Zn₂SeTe (P3m1), iodine dopant on a tellurium site, 1 in 9 by PBE+D3(BJ) (remark: doubtful: it includes the strain energy of another functional's geometry) => substitution energy 0.62 eV
InGaN₂ (P4̄m2), silicon dopant on a gallium site, under -2% of biaxial strain in the (001) plane, 1 in 8 by PET-OMat-S (machine-learned potential) => substitution energy -1.34 eV
In₂Ga₅P₇ (Imm2), lead dopant on an indium site, 1 in 4 by PET-OMat-S (machine-learned potential) => substitution energy 1.38 eV
HfZr₄O₁₀ (I4/m), vanadium dopant on a hafnium site, 1 in 4 by r2SCAN (remark: doubtful: it includes the strain energy of another functional's geometry) => substitution energy 5.01 eV
MoPI (P6₃mc), selenium dopant on an iodine site, 1 in 8 by rev-vdW-DF2 => substitution energy -1.04 eV
L21 Co₂MnSi, tin dopant on a silicon site, 1 in 8 by PBEsol => substitution energy 1.84 eV
WGeSi (I4mm), niobium dopant on a tungsten site, 1 in 9 by PBEsol => substitution energy -0.86 eV
2H-molybdenum disulfide (P6₃/mmc), phosphorus dopant on a sulfur site, under +1% of biaxial strain in the (0001) plane, 1 in 16 by PBE+D3(BJ) => substitution energy 1.70 eV
WSSe, phosphorus dopant on a sulfur site in a sheet, 1 in 12 by PBE (remark: doubtful: it includes the strain energy of another functional's geometry) => substitution energy 1.87 eV
Pd₆Ge₂Si (P3), arsenic dopant on a germanium site (9-fold site), 1 in 6 by PBEsol => substitution energy 0.49 eV
Ga₄Al₂P₅N (C2), lead dopant on an aluminum site, 1 in 6 by rev-vdW-DF2 (remark: doubtful: it includes the strain energy of another functional's geometry) => substitution energy 3.02 eV
FeAs₂ (iron diarsenide) (Pnnm), iridium dopant on an iron site, 1 in 8 by MACE-MPA-0 (machine-learned potential) => substitution energy -0.37 eV
Ta₂Mo₂S₅Te₃ (Cm), bromine dopant on a sulfur site (site 3 of 5), 1 in 10 by PET-MAD-S 1.6 (machine-learned potential) (remark: doubtful: it includes the strain energy of another functional's geometry) => substitution energy 0.24 eV
MgCdZnO3 (Cm), Ni substituting for Zn, 1 in 6 by r2SCAN+rVV10 (remark: doubtful: it includes the strain energy of another functional's geometry) => substitution energy 1.74 eV
Hg₃S₂Te (C2), arsenic dopant on a sulfur site, 1 in 8 by revPBE+D3 => substitution energy 1.12 eV
Ga₄Al₂As₅N (Pm), tin dopant on a gallium site (site 2 of 4), 1 in 8 by PBEsol => substitution energy 0.94 eV
InGaAl₃N₅ (R3m), lead dopant on an indium site, 1 in 4 by PBEsol+D3(BJ) (remark: doubtful: it includes the strain energy of another functional's geometry) => substitution energy 2.65 eV
B3 aluminum phosphide, tin dopant on an aluminum site, 1 in 27 by SevenNet-0 (machine-learned potential) => substitution energy 1.28 eV
LiAl (lithium aluminide) (I4₁/amd), gold dopant on a lithium site, under -0.75% of biaxial strain in the (001) plane, 1 in 16 by PET-OMat-S (machine-learned potential) => substitution energy -0.32 eV
CdZn₂S₃ (I4̄m2), arsenic dopant on a sulfur site (next to 2 Cd and 2 Zn), 1 in 15 by LDA (remark: doubtful: it includes the strain energy of another functional's geometry) => substitution energy 2.70 eV
CsCl-type LaZn (Pm3̄m), aluminum dopant on a zinc site, 1 in 16 by PBEsol => substitution energy -0.13 eV
Si₄GeC₃ (P4̄3m), boron dopant on a germanium site, 1 in 4 by MACE-MPA-0 (machine-learned potential) => substitution energy -2.23 eV
GaAlB₄N₆ (Cm), lead dopant on an aluminum site, 1 in 6 by LDA (remark: doubtful: it includes the strain energy of another functional's geometry) => substitution energy 10.26 eV
antifluorite lithium selenide (Fm3̄m), iodine dopant on a selenium site, 1 in 16 by r2SCAN => substitution energy 2.65 eV
Bi₃SbTe₆ (Cm), zirconium dopant on a bismuth site (site 1 of 3), 1 in 9 by PBE+D3(BJ) => substitution energy -0.97 eV
Ti₂ReB₂ (P4/mbm), lead dopant on a rhenium site, 1 in 6 by r2SCAN+rVV10 (remark: doubtful: it includes the strain energy of another functional's geometry) => substitution energy 3.20 eV
Al₄HfZrC₅ (Cm), silicon dopant on a carbon site (site 5 of 5), 1 in 15 by PET-OMAD-S (machine-learned potential) => substitution energy 1.50 eV
PtCuAl₄ (I422), gallium dopant on an aluminum site, 1 in 16 by RPBE (remark: doubtful: it includes the strain energy of another functional's geometry) => substitution energy 0.24 eV
InGaSe₂, silicon dopant on a gallium site in a sheet, 1 in 9 by PBEsol => substitution energy 1.60 eV
In₄P₃As (P1), tin dopant on an indium site (site 1 of 4), 1 in 16 by SevenNet-l3i5 (machine-learned potential) => substitution energy 0.48 eV
InAlO₃ (R32), titanium dopant on an aluminum site, 1 in 8 by SevenNet-l3i5+D3(BJ) (machine-learned potential) => substitution energy 0.27 eV
VCoSi (F4̄3m), zinc dopant on a silicon site, 1 in 8 by PBE => substitution energy 2.90 eV